crystal & system & theory & remark & NQCC C_Q for ²H [MHz] & EFG tensor asymmetry \\
\hline
underdense amorphous InGaZnO$_4$ of density 4.75 g/cm³ & H atom (neighbours Zn at 1.88 Å (which has 4 O), In at 1.89 Å (4 O); nearest O at 2.73 and 3.15 Å) at two interstitial H from a split H2 (charge 0; as one H on metal and a hydroxyl; the metals nearest to either H are Zn at 1.9 Å, In at 1.9 Å, Ga at 2.4 Å, In at 2.5 Å and Zn at 3.2 Å) & LAK on r2SCAN geometries & such values missed their lab check, which had only other elements; a learned potential made the glass & 0.050 & 0.22 \\